Compound & Space group & Case & Theory & Result \\
\hline
scandium zirconate & P-1 & temperature: 300 & r2SCAN meta-GGA & κ_L along the highest-κ direction at 300 K (r2SCAN, BTE) 4.63 W/m·K; average LTC at 300 K excluding isotope scattering, from r2SCAN Boltzmann transport calculations 4.05 W/m·K; four-phonon scattering fraction for heat-carrying modes at 300 K from the Boltzmann transport equation with r2SCAN 15.0 %; MFP below which phonons contribute 50% of κ_lat at 300 K (r²SCAN, BTE) 27.5 nm; κ_L along a at 300 K (BTE, r2SCAN) 4.04 W/m·K; lattice thermal conductivity along the b axis at 300 K (BTE, r2SCAN) 4.01 W/m·K \\
AlTeI & Pbca & (001) facet & r2SCAN meta-GGA & VBM depth below vacuum 6.50 eV \\
W2Ta2Na3RbO12 & R-3m & - & r2SCAN meta-GGA & B_0 219 GPa \\
AlScF6 & P312 & - & r2SCAN meta-GGA & atomic volume 11.5 Å3/atom \\
Cd5HgO6 & C2/m & - & HSE06 hybrid DFT & calculated energy band gap 0.26 eV \\
Bi3Pb4 & I-43d & (100) facet & r2SCAN+rVV10 & electron work function 3.93 eV \\
CuCsO & Cmcm & (110) facet & r2SCAN+U & surface energy 0.18 J m⁻² \\
GaO4N & Pca21 & (010) facet & r2SCAN+rVV10 & VBM depth below vacuum 8.98 eV \\
PtCo2Cs2Te6 & P21/c & - & r2SCAN meta-GGA & theoretical density 6.29 g/cm³; E_compound − E_competing phases 49 meV per atom; cohesive energy 3.25 eV/atom \\
LaScN2 & R-3m & - & HSE06 hybrid DFT & calculated E_g^dir 1.14 eV; theoretical density 5.99 g/cm³; E_compound − E_competing phases 202 meV per atom \\
HgAg2Cl4 & Cmmm & - & r2SCAN+rVV10 & heat of formation -0.73 eV/atom \\
Ge4TeSe3 & R3m & - & HSE06 hybrid DFT & calculated E_g^dir 0.37 eV \\